Be2SnSiAs4 [I-4], Sn on Si's site
functional: the study of a defect (r2SCAN, against HSE06's band edges)
ΔE<sub>f</sub> of the defect at midgap under optimal growth conditions for its formation: 0.05 eV
defect formation energy at mid-gap on the lowest-energy site under the most favorable growth conditions: 0.05 eV